Computed values

Cd25Fe2S27 (I4mm) (middle pair) was studied in r2SCAN+rVV10 (remark: doubtful: the moment doesn't fit the electron count, so bands are partly filled on this k-mesh), where its net magnetic moment of the simulation cell (spin only) equals 8.304 μ_B and its largest local magnetic moment (spin contribution) equals 3.581 μ_B.
Within DFT (PBEsol), the (010) face of Bi₃PS₃ (#11) (film 6.1 angstroms in thickness) is found to have a mean distance to the closest neighbouring atom of 2.614 Å, a film thickness measured between the outermost atomic centers of 4.025 Å and a shortest interatomic distance of 2.435 Å.
Ta substituting for Nb (next to 6 Nb and 2 Ti) in TiNb8 (I4/mmm) (1 in 24) was studied in r2SCAN meta-GGA, where its N(E) within ~0.4 eV of EF equals 1.407 states/eV per atom.
Ga substituting for Zn (site 1 of 2) in MgZn4Te5 (I-4m2) (1 in 12) was studied in SevenNet-0 (machine-learned potential), where its substitution energy E_sub equals 0.32 eV.
Within HSEsol, boron incorporated on the carbon sublattice (next to 1 Si and 3 W) in NbWSi₂C₄ (#156) (sublattice concentration 1/16) is found to have a N(E) within ~0.4 eV of EF of 0.242 states/eV per atom.
Within PBEsol+SOC, the (100) face of PtNi₈ (#139) (film 3.7 angstroms in thickness) is found to have an E_vac − EF of 4.56 eV.
Within r2SCAN meta-GGA, O substituting for N (site 5 of 5) in Ga7AlN5P3 (P3m1) (1 in 15) is found to have a N(E) within ~0.4 eV of EF of 0.059 states/eV per atom.
The (010) face of RhNbO₄ (#13) (film 5.7 angstroms in thickness) was studied in r2SCAN meta-GGA, where its valence band maximum below the vacuum level equals 7.02 eV.